DFT results

Crystal	Space group	System	Method	Remark	Result
Nb₃Ti₇	-	(100) surface slab, ~13 Å thick, indexed on the ordered crystal's axes	DFT-HSE06	-	work function 3.75 eV
SnNb₅	#65	(100) slab, 9.2 Å thick film	AM05	-	calculated band gap 0.00 eV
Cd₃MgTe₂Se₂	#35	-	MACE-MPA-0+D3(BJ) (machine-learned potential)	-	energy of formation -0.59 eV per atom
BSe	#164	atomically thin sheet, 2-layer	HSEsol	-	mean electron mass 0.33 electron masses
Y₄N₂Te₃	#12	-	DFT-r2SCAN	-	volume 26.3 Å³ per atom
Sn₂Zn₂P₃Sb	#1	-	DFT-r2SCAN	-	lattice constant a 5.812 Å; lattice constant b 5.822 Å; lattice constant c 7.114 Å; density 4.925 g/cm³; mean distance to the nearest neighbour 2.448 Å; mean distance from P to its 4 nearest neighbours 2.470 Å
V₂HfSr₃O₉	#164	bismuth atom occupying a vanadium lattice site (Bi_V), substitution level 1/4	DFT (LDA)	doubtful: it includes the strain energy of another functional's geometry	substitution energy 5.83 eV
2H-MoSe₂	#194	palladium atom occupying a molybdenum lattice site (PdMo), substitution level 1/8	r²SCAN+D3(BJ)	-	substitution energy 3.72 eV
Ga₃BNAs₃	#8	(010) slab, 7.3 Å thick film	DFT-r2SCAN	-	calculated smallest direct gap 1.331 eV
Co₅Ge₃	#193	lead atom occupying a germanium lattice site (PbGe), substitution level 1/12	DFT-PBEsol	-	substitution energy 2.59 eV
CuPt₄Nb₅	#123	(110) slab, 3.9 Å thick film	DFT-HSE06	-	work function 4.16 eV
Al₂CaBa₂As₄	#2	germanium atom occupying an aluminum lattice site (GeAl), substitution level 1/8	DFT-r2SCAN	doubtful	substitution energy 1.72 eV